First-principles data

r²SCAN+rVV10 run on Li2AmBr6 (P-31m) finished: electron effective mass for density of states calculations = 8.7 m0, NC (300 K) = 6.4e+20 cm⁻³, separation between the lowest conduction band and the next one of the same spin = 0.00 eV, effective mass of a hole (m*h) = 2.0 m0, valence band DOS mass = 3.7 m0, NV (300 K) = 1.8e+20 cm⁻³
r²SCAN+rVV10 run on K4SnSiS6 (No. 1) finished: electron effective mass for density of states calculations = 1.2 m0, NC (300 K) = 3.2e+19 cm⁻³, energy difference between the first and second conduction bands = 0.84 eV, effective mass of a hole (m*h) = 7.3 m0, valence band DOS mass = 9.4 m0, NV (300 K) = 7.2e+20 cm⁻³
r²SCAN run on Na2HfTe3O12 (No. 166) finished: electron effective mass for density of states calculations = 0.43 m0, NC (300 K) = 7.2e+18 cm⁻³, energy difference between the first and second conduction bands = 3.10 eV, effective mass of a hole (m*h) = 2.9 m0, valence band DOS mass = 8.1 m0, NV (300 K) = 5.8e+20 cm⁻³
r²SCAN+rVV10 run on BaAs (No. 187) finished: electron effective mass for density of states calculations = 0.33 m0, NC (300 K) = 4.8e+18 cm⁻³, energy difference between the first and second conduction bands = 2.21 eV, effective mass of a hole (m*h) = 1.0 m0, valence band DOS mass = 3.2 m0, NV (300 K) = 1.4e+20 cm⁻³
r²SCAN+U run on AgCoF4 (No. 65) finished: electron effective mass for density of states calculations = 9.8 m0, NC (300 K) = 7.7e+20 cm⁻³, separation between the lowest conduction band and the next one of the same spin = 0.36 eV, effective mass of a hole (m*h) = 3.4 m0, valence band DOS mass = 3.5 m0, NV (300 K) = 1.6e+20 cm⁻³
r²SCAN run on PbSn(AsO4)2 (C2/m) finished: electron effective mass for density of states calculations = 0.50 m0, NC (300 K) = 8.7e+18 cm⁻³, energy difference between the first and second conduction bands = 1.90 eV, effective mass of a hole (m*h) = 4.0 m0, valence band DOS mass = 10 m0, NV (300 K) = 8.4e+20 cm⁻³
r²SCAN+rVV10 run on Na2CuNbS4 (No. 111) finished: electron effective mass for density of states calculations = 1.9 m0, NC (300 K) = 6.7e+19 cm⁻³, energy difference between the first and second conduction bands = 0.39 eV, effective mass of a hole (m*h) = 3.7 m0, valence band DOS mass = 8.2 m0, NV (300 K) = 5.9e+20 cm⁻³
r²SCAN+U run on Nd2NiO4 (I4/mmm) finished: electron effective mass for density of states calculations = 0.48 m0, NC (300 K) = 8.3e+18 cm⁻³, separation between the lowest conduction band and the next one of the same spin = 1.32 eV, effective mass of a hole (m*h) = 0.98 m0, valence band DOS mass = 3.2 m0, NV (300 K) = 1.5e+20 cm⁻³
r²SCAN+U+rVV10 run on K2Cu2MnBr6 (No. 12) finished: electron effective mass for density of states calculations = 0.42 m0, NC (300 K) = 6.9e+18 cm⁻³, separation between the lowest conduction band and the next one of the same spin = 0.79 eV, effective mass of a hole (m*h) = 2.5 m0, valence band DOS mass = 4.2 m0, NV (300 K) = 2.2e+20 cm⁻³
r²SCAN+rVV10 run on CsKPdBr4 (Pmmm) finished: electron effective mass for density of states calculations = 1.6 m0, NC (300 K) = 5e+19 cm⁻³, energy difference between the first and second conduction bands = 3.91 eV, effective mass of a hole (m*h) = 4.7 m0, valence band DOS mass = 4.7 m0, NV (300 K) = 2.6e+20 cm⁻³
r²SCAN+rVV10 run on C3H5N3S (No. 14) finished: electron effective mass for density of states calculations = 6.7 m0, NC (300 K) = 4.4e+20 cm⁻³, energy difference between the first and second conduction bands = 0.00 eV, effective mass of a hole (m*h) = 5.8 m0, valence band DOS mass = 11 m0, NV (300 K) = 9e+20 cm⁻³
r²SCAN run on Sr2Ti2As2OF2 (No. 139) finished: electron effective mass for density of states calculations = 1.3 m0, NC (300 K) = 3.8e+19 cm⁻³, separation between the lowest conduction band and the next one of the same spin = 0.24 eV, effective mass of a hole (m*h) = 2.5 m0, valence band DOS mass = 6.4 m0, NV (300 K) = 4e+20 cm⁻³
r²SCAN run on NpAm6O12 (No. 148) finished: electron effective mass for density of states calculations = 2.1 m0, NC (300 K) = 7.5e+19 cm⁻³, separation between the lowest conduction band and the next one of the same spin = 0.09 eV, separation between Ec↑ and Ec↓ = 0.82 eV, effective mass of a hole (m*h) = 5.7 m0, valence band DOS mass = 7.9 m0
r²SCAN+U+rVV10 run on Cs3AgMn2Br8 (No. 164) finished: electron effective mass for density of states calculations = 0.49 m0, NC (300 K) = 8.7e+18 cm⁻³, separation between the lowest conduction band and the next one of the same spin = 0.60 eV, effective mass of a hole (m*h) = 2.0 m0, valence band DOS mass = 3.6 m0, NV (300 K) = 1.7e+20 cm⁻³
r²SCAN run on Ca4Sn3GeN8 (No. 166) finished: electron effective mass for density of states calculations = 0.22 m0, NC (300 K) = 2.6e+18 cm⁻³, energy difference between the first and second conduction bands = 1.18 eV, effective mass of a hole (m*h) = 0.80 m0, valence band DOS mass = 2.0 m0, NV (300 K) = 7e+19 cm⁻³
r²SCAN+rVV10 run on In4SnS4 (Pa-3) finished: electron effective mass for density of states calculations = 0.19 m0, NC (300 K) = 2.1e+18 cm⁻³, energy difference between the first and second conduction bands = 0.68 eV, effective mass of a hole (m*h) = 1.7 m0, valence band DOS mass = 3.4 m0, NV (300 K) = 1.5e+20 cm⁻³
r²SCAN run on Li2Sr2Nb4O13 (No. 139) finished: electron effective mass for density of states calculations = 1.2 m0, NC (300 K) = 3.1e+19 cm⁻³, energy difference between the first and second conduction bands = 0.00 eV, effective mass of a hole (m*h) = 3.6 m0, valence band DOS mass = 5.7 m0, NV (300 K) = 3.4e+20 cm⁻³
r²SCAN run on AgMgP2O7 (No. 5) finished: electron effective mass for density of states calculations = 9.6 m0, NC (300 K) = 7.4e+20 cm⁻³, separation between the lowest conduction band and the next one of the same spin = 4.72 eV, effective mass of a hole (m*h) = 13 m0, valence band DOS mass = 13 m0, NV (300 K) = 1.2e+21 cm⁻³
r²SCAN+rVV10 run on CsNpTe2 (No. 194) finished: electron effective mass for density of states calculations = 0.71 m0, NC (300 K) = 1.5e+19 cm⁻³, separation between the lowest conduction band and the next one of the same spin = 0.14 eV, separation between Ec↑ and Ec↓ = 0.43 eV, effective mass of a hole (m*h) = 0.83 m0, valence band DOS mass = 0.56 m0
r²SCAN+rVV10 run on LaAcIn2Se4 (No. 10) finished: electron effective mass for density of states calculations = 0.99 m0, NC (300 K) = 2.5e+19 cm⁻³, energy difference between the first and second conduction bands = 0.10 eV, effective mass of a hole (m*h) = 0.30 m0, valence band DOS mass = 0.31 m0, NV (300 K) = 4.3e+18 cm⁻³
r²SCAN run on RbY(SO4)2 (No. 13) finished: electron effective mass for density of states calculations = 13 m0, NC (300 K) = 1.2e+21 cm⁻³, energy difference between the first and second conduction bands = 0.00 eV, effective mass of a hole (m*h) = 15 m0, valence band DOS mass = 15 m0, NV (300 K) = 1.4e+21 cm⁻³
r²SCAN+rVV10 run on In5BrCl4 (No. 87) finished: electron effective mass for density of states calculations = 1.4 m0, NC (300 K) = 4.1e+19 cm⁻³, energy difference between the first and second conduction bands = 0.66 eV, effective mass of a hole (m*h) = 0.53 m0, valence band DOS mass = 2.1 m0, NV (300 K) = 7.5e+19 cm⁻³
r²SCAN run on PdSnS (No. 198) finished: electron effective mass for density of states calculations = 3.4 m0, NC (300 K) = 1.6e+20 cm⁻³, energy difference between the first and second conduction bands = 0.09 eV, effective mass of a hole (m*h) = 0.45 m0, valence band DOS mass = 2.4 m0, NV (300 K) = 9.1e+19 cm⁻³
r²SCAN+rVV10 run on Ba3Al2Bi4 (No. 15) finished: electron effective mass for density of states calculations = 0.55 m0, NC (300 K) = 1e+19 cm⁻³, energy difference between the first and second conduction bands = 0.08 eV, effective mass of a hole (m*h) = 0.27 m0, valence band DOS mass = 0.37 m0, NV (300 K) = 5.7e+18 cm⁻³